Calculated properties

| Formula | System | Method | Remark | Piezoelectric modulus e31 [C/m2] | Piezoelectric modulus e32 [C/m2] | Piezoelectric modulus e15 [C/m2] | Piezoelectric modulus e24 [C/m2] |
|---|---|---|---|---|---|---|---|
| polar orthorhombic (Pca21) HfO2 with Y on 12.5% of the cation sites, Ge on 6.25% of the cation sites and compensating vacancies on 3.12% of the O sites | stress-free, one quasi-random Hf26Y4Ge2O62 cell, single domain, axis 1 the long one and 3 along the polarization as counted from fluorite | r2SCAN+rVV10 | not checked against measurements | -0.85 | -0.96 | 0.09 | 0.68 |
| polar o-ZrO2 with 12.5% of the cations replaced by Y and 3.12% of the O sites left vacant as compensation | (001) film with εxx = εyy = -2% in the film plane, one quasirandom Zr28Y4O62 supercell, monodomain, index 1 for the long axis, index 3 for the polarization direction relative to fluorite | r2SCAN meta-GGA | not checked against measurements; a more distorted form of the stress-free polar phase is lower; linear only in small strains | 1.54 | -1.56 | 0.23 | 1.01 |
| Y,V-codoped polar orthorhombic Hf0.5Zr0.5O2 (Pca2₁) with 9.38% Y and 9.38% V on the cation sites | zero stress, single Hf13Zr13Y3V3O64 SQS, single domain, axis 1 ∥ long axis, axis 3 ∥ P (fluorite reference) | DFT-LDA | not checked against measurements | -0.83 | -1.32 | -0.35 | 0.85 |